Computed values

formula; case; functional; remark; ⁷⁵As isotropic hfcc [MHz]; axial component T of the As-75 hyperfine tensor (A∥ = a_iso + 2T) [MHz]
GaAs (gallium arsenide); Ga-site Mn, charge 0, spin 2, about C3v symmetry, nucleus: As with 4 Ga at 2.44 to 2.45 Å, 6.21 Å from the atom with the most spin, mean of 6 alike; r2SCAN on HSE06 geometries; "the isotropic part lacks core polarization; in a test radical the isotropic part was over 25% off the all-electron value"; 6.01; 0.60